A vacancy of Si next to interstitial Li in diamond cubic Si (Fd-3m) was studied in hybrid DFT (HSE06) (remark: the atom fills the vacancy), where its binding energy (Va_{Si} (q = -1) + Li_{i} (q = +1) -> (Va_{Si}–Li_{i}) (q = 0), energy cost of separating the pair) equals 1.05 eV.